compound  symmetry  theory  result
HfV5O14  #29  r2SCAN+U  incompressibility 60 GPa
Ni12Cu2Al13Ge2  #83  DFT-r2SCAN  ΔHf -0.53 eV atom⁻¹
Ba13LaAcSn13O42  #1  B3LYP  calculated energy gap 3.08 eV
LiMgScTe3  #162  r2SCAN+rVV10  incompressibility 47 GPa